Relaxed structures from a DFT study of the reaction (CH3)2NNH2* → N(CH3)2* + NH2* on Ir(111) precovered with 7.8 CO per nm²

They can include metastable forms and reference structures, such as a clean host or a free molecule. Learned potentials proposed many of the starting structures, and made any amorphous part.

A slab (C8Ir96O8), relaxed in rev-vdW-DF2 with the first 64 atoms held:
112
Lattice="10.9144 0 0 -5.4572 9.4522 0 0 0 27.5" pbc="T T F"
Ir 1.364 0.788 6
Ir 4.093 0.788 6
Ir 6.822 0.788 6
Ir 9.55 0.788 6
Ir 0 3.151 6
Ir 2.729 3.151 6
Ir 5.457 3.151 6
Ir 8.186 3.151 6
Ir -1.364 5.514 6
Ir 1.364 5.514 6
Ir 4.093 5.514 6
Ir 6.822 5.514 6
Ir -2.729 7.877 6
Ir 0 7.877 6
Ir 2.729 7.877 6
Ir 5.457 7.877 6
Ir 0 0 8.228
Ir 2.729 0 8.228
Ir 5.457 0 8.228
Ir 8.186 0 8.228
Ir -1.364 2.363 8.228
Ir 1.364 2.363 8.228
Ir 4.093 2.363 8.228
Ir 6.822 2.363 8.228
Ir -2.729 4.726 8.228
Ir 0 4.726 8.228
Ir 2.729 4.726 8.228
Ir 5.457 4.726 8.228
Ir -4.093 7.089 8.228
Ir -1.364 7.089 8.228
Ir 1.364 7.089 8.228
Ir 4.093 7.089 8.228
Ir 0 1.575 10.456
Ir 2.729 1.575 10.456
Ir 5.457 1.575 10.456
Ir 8.186 1.575 10.456
Ir -1.364 3.938 10.456
Ir 1.364 3.938 10.456
Ir 4.093 3.938 10.456
Ir 6.822 3.938 10.456
Ir -2.729 6.301 10.456
Ir 0 6.301 10.456
Ir 2.729 6.301 10.456
Ir 5.457 6.301 10.456
Ir -4.093 8.665 10.456
Ir -1.364 8.665 10.456
Ir 1.364 8.665 10.456
Ir 4.093 8.665 10.456
Ir 1.364 0.788 12.684
Ir 4.093 0.788 12.684
Ir 6.822 0.788 12.684
Ir 9.55 0.788 12.684
Ir 0 3.151 12.684
Ir 2.729 3.151 12.684
Ir 5.457 3.151 12.684
Ir 8.186 3.151 12.684
Ir -1.364 5.514 12.684
Ir 1.364 5.514 12.684
Ir 4.093 5.514 12.684
Ir 6.822 5.514 12.684
Ir -2.729 7.877 12.684
Ir 0 7.877 12.684
Ir 2.729 7.877 12.684
Ir 5.457 7.877 12.684
Ir 0.008 0.027 14.892
Ir 2.753 0.018 14.917
Ir 5.451 0.022 14.948
Ir 8.183 0.008 14.894
Ir 6.837 2.347 14.906
Ir 1.361 2.369 14.946
Ir 4.083 2.35 14.913
Ir -2.711 4.706 14.885
Ir 0.004 4.708 14.905
Ir 2.715 4.712 14.886
Ir 5.456 4.707 14.88
Ir -4.082 7.105 14.878
Ir -1.349 7.096 14.886
Ir 1.362 7.093 14.889
Ir 4.083 7.095 14.877
Ir -1.351 2.368 14.953
Ir 4.122 3.994 17.049
Ir 6.81 3.981 17.044
Ir -2.757 6.302 17.036
Ir -0.014 6.284 17.032
Ir -4.089 8.614 17.048
Ir 4.16 8.63 17.036
Ir 5.481 6.295 17.055
Ir 1.405 8.614 17.135
Ir 8.193 1.54 17.236
Ir 2.743 1.559 17.25
Ir 2.796 6.298 17.159
Ir 0.014 1.532 17.272
Ir 5.476 1.604 17.252
Ir -1.401 3.981 17.292
Ir 1.395 3.978 17.26
Ir -1.345 8.606 17.283
C 2.071 7.48 18.682
C 5.492 2.096 19.045
C 8.113 1.253 19.07
C -0.004 1.385 19.116
C 2.782 1.464 19.097
C -1.583 4.192 19.121
C 1.518 4.203 19.097
C -1.254 8.299 19.108
O 2.054 7.439 19.862
O 8.062 1.05 20.205
O 2.813 1.386 20.249
O 5.505 2.425 20.153
O 1.588 4.34 20.241
O -1.17 8.087 20.24
O -0.021 1.308 20.267
O -1.709 4.318 20.263
